When trigonal As1 Ba1 Mo1 O6 (space group No. 149) is calculated with LAK, the maximum site-projected spin moment is 0.838 Bohr magnetons.
When monoclinic Al1 As4 Ga1 In1 V1 (space group No. 6) (+2.4% axial strain along [100] at fixed cross-section) is calculated with LDA, the maximum site-projected spin moment is 2.256 Bohr magnetons.